At the r2SCAN level, UTc3C in Pm-3m shows a fraction of incident solar radiation absorbed by a flat surface of 38 %, a quasi-static Q_LSPR (−ε_1/ε_2) at 633 nm of 0.00, an optical reflectivity at a wavelength of 633 nm of 61 %, a daylight transmittance at a film thickness of 10 nm of 11 %, a polarised reflectance contrast ΔR at 633 nm of 0 points and an E_p,mid/E_p,max of the three principal plasma energies of 1.
At the r2SCAN level, MgRh4ZnBi2 in P4/mmm shows an atomic volume of 17 Å^3/atom.
According to r2SCAN, CaNiSi2 in Cmcm has an atomic volume of 17 Å^3/atom.
At the r2SCAN level, SbSeI in P3m1 shows a total magnetic moment per atom of 0.0 μ_B/atom.
According to r2SCAN, copper cadmium germanium sulfide in P-42c, tetragonal has a ΔH_f of -0.5 eV/atom.
According to r2SCAN, YIrC in P4_2/mmc, tetragonal has a calculated band gap E_g of 0.0 eV.
At the r2SCAN+rVV10 level, La4H9 in P4/mmm, tetragonal shows a density of 5.28 g cm⁻³, a ΔE vs. competing phases of 7 meV/atom, an E_coh of 3.66 eV/atom and an electronic DOS g(E_F) of 0.21 per eV per atom.
According to r2SCAN, Hf3RuRh2 in P-3m1 has a ΔH_f of -0.9 eV/atom.
At the an independent-particle absorption spectrum (r2SCAN+rVV10, shifted to HSE06's gap) level, NaInGeTe4 in I-4, tetragonal shows a birefringence Δn at 589 nm of 0.157, a n(589 nm) of 3.33 and a calculated optical absorption edge minus bandgap of 0.66 eV.
According to r2SCAN, Ni4H3 in I-42m, tetragonal has an atomic volume of 7 Å^3/atom.
At the HSE06 level, CuAlSi2As4 in Pc, monoclinic shows a calculated min. direct gap of 1.59 eV, a density of 4.37 g cm⁻³ and a ΔE vs. competing phases of 9 meV/atom.
According to r2SCAN+rVV10, LiAl(CN2)2 in P2/m, monoclinic has a lowest optical phonon frequency of 237 cm⁻¹, a highest zone-centre vibrational frequency including the LO shift of 2317 cm⁻¹ and a combined spectral width of the hyperbolic regions of 583 cm⁻¹.
According to PBE, RuSn2 in Fm-3m, cubic has a calculated band gap E_g of 0.0 eV.
According to PBEsol, Li2Zn2Ge in I41/amd has a resistivity of a square wire of width 8 nm at 300 K of 44.8 uOhm cm.
According to HSE06, BeThO3 in Pm-3m, cubic has a calculated band gap E_g of 4.0 eV.
At the PBEsol level, potassium isocyanate in Pnma, orthorhombic shows a wavenumber of the most intense Raman band in the region above 50 cm⁻¹ of 128 cm⁻¹, a scattering efficiency S of the strongest band at Raman shifts above 50 cm⁻¹ of 111.4 10⁻⁹ per cm and steradian, a Raman efficiency summed over all non-longitudinal modes above 50 cm⁻¹ of 342.3 10⁻⁹ per cm and steradian, an area fraction of the most intense Raman band among all bands above 50 cm⁻¹ (excluding longitudinal modes) of 33 % and a highest Γ-point phonon frequency without LO–TO splitting of 2269 cm⁻¹.
According to r2SCAN, LiAu2Ga in Fm-3m, cubic has a fraction of incident solar radiation absorbed by a flat surface of 21 %, a quasi-static Q_LSPR (−ε_1/ε_2) at 633 nm of 1.55, an optical reflectivity at a wavelength of 633 nm of 77 %, a daylight transmittance at a film thickness of 10 nm of 36 %, a polarised reflectance contrast ΔR at 633 nm of 0 points and an E_p,mid/E_p,max of the three principal plasma energies of 1.
At the GW (G₀W₀@r2SCAN) level, RbTiO2(OH) in Pm, monoclinic shows a calculated band gap E_g of 6.1 eV.
According to HSE06, NbO2(ClO2) in P2_1/m, monoclinic has a calculated min. direct gap of 2.47 eV.
According to r2SCAN+rVV10, potassium tin trichloride in P2_12_12_1, orthorhombic has a calculated band gap E_g of 3.5 eV.
At the r2SCAN level, Ag7Sn in Fm-3m, cubic shows an atomic volume of 18 Å^3/atom.
According to PBEsol, Sr2Cu2Ga in R-3m, rhombohedral has a logarithmic average phonon frequency ω_log of 9.2 meV and a λ × mean-squared phonon energy of 44 meV².
According to r2SCAN, SrLa2Sc2O7 in I4/mmm has a high-frequency dielectric constant of 4.37, a lowest optical phonon frequency of -4 cm⁻¹ and a highest zone-centre vibrational frequency including the LO shift of 745 cm⁻¹.
At the an optimally tuned hybrid (PBE-based) level, Rb2AtI6Br in P1, triclinic shows a tuned fraction of short-range exact exchange of 44.1 % and a WF spread Ω for the orbital used to tune the hybrid of 2.25 Å².
According to Boltzmann equation in r2SCAN, with Pd's mass set to 24.3, Li2MgPdO3 in Pmmn (temperature: 300, mass of: Pd, mass: 24.3) has an average lattice thermal conductivity at 300 K (BTE, r2SCAN) with the atomic mass of one element changed of 14.27 W/m-K, a lattice thermal conductivity along the most conductive direction at 300 K (BTE, r2SCAN, atomic mass of one element changed) of 26.52 W/m-K, a smallest principal component of the lattice thermal conductivity tensor at 300 K from the Boltzmann transport equation with r²SCAN and a modified mass for one element of 6.15 W/m-K, a κ_L,max/κ_L,min at 300 K (r²SCAN, BTE, mass of one element modified) of 4.31, a κ_lat (avg., isotopically pure, 300 K, r2SCAN-BTE, mass of one element modified) of 14.66 W/m-K and a mean relative phonon linewidth at 300 K (BTE, r2SCAN, one element's mass changed) of 1.6 %.
According to r2SCAN+rVV10, Hf2Cu in I4/mcm, tetragonal has a ΔH_f of -0.1 eV/atom.
According to r2SCAN, La2Rh3Zn in R-3m, rhombohedral has a total magnetic moment per atom of 0.0 μ_B/atom.
At the r2SCAN level, CsIrS2 in P6_3/mmc, hexagonal shows a density of 7.23 g cm⁻³ and an E_coh of 4.24 eV/atom.
At the r2SCAN+rVV10 level, LuZrO3Cl in P4/nmm, tetragonal shows an ε(0) of 22.
At the r2SCAN+rVV10 level, TlGeI2Cl in Cm, monoclinic shows an atomic volume of 37 Å^3/atom.
At the G0W0 with the Bethe-Salpeter equation (from r2SCAN) level, CsF3 in R-3m shows a calculated E_g^opt (G0W0+BSE) of 1.85 eV, a lowest direct exciton energy (G0W0+BSE) of 1.90 eV and a calculated exciton binding energy E_b accounted for in the optical band gap of 4.57 eV.
According to r2SCAN+rVV10, Ca2H3 in P-3m1, trigonal has a density of 1.95 g cm⁻³, an E_coh of 2.85 eV/atom and an electronic DOS g(E_F) of 0.175 per eV per atom.